Calculated properties

When MoTiNa2O6 (R3) (-1.5% biaxial strain in the (0001) plane) is calculated with GGA-PBEsol (remark: doubtful), the CBM effective mass is 1.19 m_0.

We ran revPBE+D3(BJ) on Na$_{2}$CO$_{3}$ (C2/m) (+2.4% isotropic strain within the (100) plane) and found that its CBM effective mass is 0.63 m_0.

When Cs$_{5}$SrCaP$_{3}$ (cesium strontium calcium phosphide) (I$\bar{4}$m2) is calculated with revPBE+D3(BJ) (remark: doubtful: the gap is so narrow that the bands may be inverted), the CBM effective mass is 0.42 m_0.

We ran GGA-PBEsol on PbTiO$_{2}$Te (P4mm) and found that its CBM effective mass is 0.58 m_0.

We ran LDA on ordered SrBr$_{1.5}$I$_{0.5}$ (P$\bar{6}$m2) and found that its CBM effective mass is 0.40 m_0.

When a two-dimensional crystal of ordered MoS$_{0.5}$Se$_{1.5}$ (biaxial strain ε$_{∥}$ = +1.6%) is calculated with GGA-PBEsol, the CBM effective mass is 0.48 m_0.

When Zn2SeTe (P2) is calculated with GGA-PBE, the CBM effective mass is 0.06 m_0.

When Sc$_{2}$TaVO$_{8}$ (scandium tantalum vanadium oxide) (I$\bar{4}$) ((001) in-plane biaxial strain of +3%, no out-of-plane cell relaxation) is calculated with GGA-PBEsol (remark: doubtful), the CBM effective mass is 3.64 m_0.

When Sc2InGaSiO8 (Cm) is calculated with GGA-PBEsol, the CBM effective mass is 0.47 m_0.

We ran GGA-PBEsol on ordered Ga$_{0.5}$In$_{0.5}$BN$_{2}$ (P2/m) and found that its CBM effective mass is 0.55 m_0.

When a two-dimensional crystal of Bi$_{2}$Te$_{2}$Se (biaxial strain ε$_{∥}$ = -0.8%) is calculated with SCAN, the CBM effective mass is 0.10 m_0.

We ran GGA-PBE on Y$_{2}$HfGeO$_{7}$ (Cm) (at 2.5 GPa) and found that its CBM effective mass is 0.58 m_0.